{"formula": "spinel mercury indium sulfide", "case": "p-type conduction", "xc": "HSE06+SOC", "Seebeck coefficient at 900 K (doping 1e+18 per cm³) [μV/K]": 801, "Seebeck coefficient at 900 K (doping 1e+19 per cm³) [μV/K]": 606, "Seebeck coefficient at 900 K (doping 1e+20 per cm³) [μV/K]": 408, "Seebeck coefficient at 900 K (doping 1e+21 per cm³) [μV/K]": 211}
{"formula": "Al2GaCu3Se6", "sg": "C2", "case": "free carriers (electrons)", "xc": "HSE06+SOC", "Seebeck coefficient at 900 K (doping 1e+18 per cm³) [μV/K]": -405, "Seebeck coefficient at 900 K (doping 1e+19 per cm³) [μV/K]": -216, "Seebeck coefficient at 900 K (doping 1e+20 per cm³) [μV/K]": -79}
{"formula": "AlNbO4", "sg": "P2/c", "case": "holes", "xc": "r²SCAN+SOC", "Seebeck coefficient at 900 K (doping 1e+18 per cm³) [μV/K]": 854, "Seebeck coefficient at 900 K (doping 1e+19 per cm³) [μV/K]": 655, "Seebeck coefficient at 900 K (doping 1e+20 per cm³) [μV/K]": 457, "Seebeck coefficient at 900 K (doping 1e+21 per cm³) [μV/K]": 262}
{"formula": "Al2Ca5Sb6", "sg": "Pbam", "case": "free carriers (electrons)", "xc": "HSE06+SOC", "Seebeck coefficient at 900 K (doping 1e+18 per cm³) [μV/K]": -33, "Seebeck coefficient at 900 K (doping 1e+19 per cm³) [μV/K]": -273, "Seebeck coefficient at 900 K (doping 1e+20 per cm³) [μV/K]": -200, "Seebeck coefficient at 900 K (doping 1e+21 per cm³) [μV/K]": -50}
{"formula": "arsenopyrite-type RuSbTe", "sg": "P21/c", "case": "p-type conduction", "xc": "r²SCAN+SOC", "remark": "The undoped crystal's own electrons and holes change the coefficient by 10 μV/K or more up to 10¹⁸ per cm³ at 600 K and up to 10¹⁹ at 900 K, and the second set's often at heavier doping and lower temperature too. Those values hang on the gap, and on giving electrons and holes the same relaxation time. r2SCAN usually makes a gap too narrow. HSE06 gives these bands a gap of 1.05 eV", "Seebeck coefficient at 900 K (doping 1e+18 per cm³) [μV/K]": 133, "Seebeck coefficient at 900 K (doping 1e+19 per cm³) [μV/K]": 352, "Seebeck coefficient at 900 K (doping 1e+20 per cm³) [μV/K]": 322, "Seebeck coefficient at 900 K (doping 1e+21 per cm³) [μV/K]": 158}
{"formula": "ZrHf2Mg3N6", "sg": "C2/m", "case": "free carriers (electrons)", "xc": "r²SCAN+SOC", "Seebeck coefficient at 900 K (doping 1e+18 per cm³) [μV/K]": -638, "Seebeck coefficient at 900 K (doping 1e+19 per cm³) [μV/K]": -440, "Seebeck coefficient at 900 K (doping 1e+20 per cm³) [μV/K]": -248, "Seebeck coefficient at 900 K (doping 1e+21 per cm³) [μV/K]": -89}
{"formula": "BiGa8As7", "sg": "F-43m", "case": "free carriers (electrons)", "xc": "r²SCAN+SOC", "remark": "The undoped crystal's own electrons and holes change the coefficient by 10 μV/K or more up to 10¹⁸ per cm³ at 300 K, up to 10¹⁸ at 600 K and up to 10¹⁹ at 900 K, and the second set's often at heavier doping and lower temperature too. Those values hang on the gap, and on giving electrons and holes the same relaxation time. r2SCAN can close a real gap", "Seebeck coefficient at 900 K (doping 1e+18 per cm³) [μV/K]": -69, "Seebeck coefficient at 900 K (doping 1e+19 per cm³) [μV/K]": -114}
{"formula": "HoNiBi", "sg": "F-43m", "case": "electrons", "xc": "HSE06", "Seebeck coefficient at 900 K (doping 1e+18 per cm³) [μV/K]": 31, "Seebeck coefficient at 900 K (doping 1e+19 per cm³) [μV/K]": -29, "Seebeck coefficient at 900 K (doping 1e+20 per cm³) [μV/K]": -250, "Seebeck coefficient at 900 K (doping 1e+21 per cm³) [μV/K]": -118}
{"formula": "CuPt-ordered In0.5Ga0.5P", "case": "p-type conduction", "xc": "HSE06+SOC", "Seebeck coefficient at 900 K (doping 1e+18 per cm³) [μV/K]": 650, "Seebeck coefficient at 900 K (doping 1e+19 per cm³) [μV/K]": 452, "Seebeck coefficient at 900 K (doping 1e+20 per cm³) [μV/K]": 263, "Seebeck coefficient at 900 K (doping 1e+21 per cm³) [μV/K]": 112}
{"formula": "3R-WS2", "sg": "R3m", "case": "electrons", "xc": "r²SCAN+SOC", "remark": "The undoped crystal's own electrons and holes change the coefficient by 10 μV/K or more up to 10¹⁸ per cm³ at 900 K, and the second set's often at heavier doping and lower temperature too. Those values hang on the gap, and on giving electrons and holes the same relaxation time. r2SCAN usually makes a gap too narrow. HSE06 gives these bands a gap of 1.45 eV", "Seebeck coefficient at 900 K (doping 1e+18 per cm³) [μV/K]": -685, "Seebeck coefficient at 900 K (doping 1e+19 per cm³) [μV/K]": -525, "Seebeck coefficient at 900 K (doping 1e+20 per cm³) [μV/K]": -333, "Seebeck coefficient at 900 K (doping 1e+21 per cm³) [μV/K]": -168}
{"formula": "Mg2Ba2Sb3", "sg": "C2/m", "case": "free carriers (electrons)", "xc": "HSE06+SOC", "Seebeck coefficient at 900 K (doping 1e+18 per cm³) [μV/K]": -81, "Seebeck coefficient at 900 K (doping 1e+19 per cm³) [μV/K]": -363, "Seebeck coefficient at 900 K (doping 1e+20 per cm³) [μV/K]": -210, "Seebeck coefficient at 900 K (doping 1e+21 per cm³) [μV/K]": -58}
{"formula": "NaAuI4O12", "sg": "P1", "case": "p-type conduction", "xc": "r²SCAN+SOC", "remark": "The holes are so heavy that they may hop rather than move in bands, which the calculation assumes", "Seebeck coefficient at 900 K (doping 1e+18 per cm³) [μV/K]": 817, "Seebeck coefficient at 900 K (doping 1e+19 per cm³) [μV/K]": 619, "Seebeck coefficient at 900 K (doping 1e+20 per cm³) [μV/K]": 420, "Seebeck coefficient at 900 K (doping 1e+21 per cm³) [μV/K]": 222}